Calculated properties

When RbCaPd4Tl2 (P2/m) is calculated with DFT (r2SCAN), the magnetic moment per atom is 0.00 Bohr magnetons per atom.

When V6ReSb (Pm-3, No. 200) is calculated with DFT (r2SCAN), the volume per atom is 14.3 Å3/atom.